DFT results

We ran r2SCAN+rVV10 on a surface Ir atom (bonded to 9 Ir, and to C of the adsorbate; 1.2 Å below the adsorbate-free surface's top heavy atom) beside intact adsorbed aniline on Ir(111)-(2×2)-O (θ = 1/4, fcc sites) (adsorption density 0.98 nm⁻²) (remark: a bond of the surface opens) and found that its shortest Ir–Ir bond length is 2.68 Å, its largest bond length d(Ir–Ir) is 2.78 Å and its Ir–C(ads) bond length is 2.13 Å.